Computed values

crystal, space group, case, method, remark, ionization potential [eV]
Hg2P3Cl, C2/c, "(001) surface, 7.5 Å film", PBE, "doubtful: a missing or small moment may come from starting with too little spin, or none", 5.17